formula, space group, system, method, remark, electron affinity [eV]
CaF2, Fm-3m, "(111) surface, 15.7 Å film", HSE06@PBE, -, 1.07
BiSb3S3Te3, Cm, "two-dimensional structure, 2 monolayers", PBEsol+D3(BJ), doubtful, 5.48
Ga2NP (11-20), P3m1, slab thickness = 5.3 Å, DFT (PBE), -, 4.31
WSSe, R3m, "sheet, 1 layer", DFT (r2SCAN), doubtful, 3.32
CdZn3S4, -, "(11-20) surface slab, film thickness ~8 Å, plane indexed on the ordered lattice, O replacing the outermost S atoms", DFT (r2SCAN), -, 3.78
cubic RbBH4, F-43m, "(001) surface, 17.4 Å film", DFT (PBEsol), -, 0.76
MnPtS4, P2/m, "two-dimensional structure, number of layers: 1", hybrid DFT (HSE06), "doubtful: the step to a band edge, which was taken from another method's bands, may not hold here", 5.53
AlBN2, P3m1, "(11-20) surface, 5.7 Å film", DFT (PBEsol), -, 2.79